Computed values

| formula | symmetry | case | functional | result |
|---|---|---|---|---|
| GaOPS3 | P1, triclinic | Cl incorporated on the O sublattice, 25% Cl | r²SCAN+D3(BJ) | total spin magnetic moment of the cell 1 μB; highest spin moment of any atom 0.255 μB |
| mazorite (Ba3O8P2) | - | Sc incorporated on the Ba sublattice (6-fold site), 16.7% Sc | HSE06 | total spin magnetic moment of the cell 1 μB |